rutile (TiO2), In_Ti; DFT (r2SCAN); nearest-neighbour In–O distance, charge state +1 2.06 Å; off-centre displacement of the In atom at charge +1 0.09 Å